Formula	Space group	Case	Functional	Electron work function [eV]
(0 0 1) monoclinic Pd$_2$Cu$_2$Sn surface	C2/m	t$_{film}$ = 13.6 Å	r2SCAN+SOC	4.4
(0 1 0) monoclinic AuZn$_5$ surface	P2$_1$/m	t$_{film}$ = 8.0 Å	DFT-PBEsol	3.9
LaNiAgSi2	P4/nmm	(100) surface, 4.2 Å film	vdW-DF3-opt1	3.2
(1 0 0) tetragonal ScPtIn$_2$ surface	I4/mmm	t$_{film}$ = 6.7 Å	DFT-HSE06	4.1